Compound	Case	Functional	Remark	Reaction energy E_rxn, non-interacting separate adsorbates [eV]
the reaction Ni(CH3CH(CH3)NC(CH3)NC(CH3)CH3)(iPr-amd)* → Ni(iPr-amd)* + CH3CH(CH3)NC(CH3)NC(CH3)CH3* on Al-terminated NiAl(100)	iPr-amd: N,N'-diisopropylacetamidinate	RPBE//rev-vdW-DF2	this method puts whole depositions too far uphill	-1.68